Computed values

* RbKMn$_{2}$Cl$_{6}$ (space group Cmmm): r2SCAN+rVV10 net magnetic moment μ 1.00 μB per atom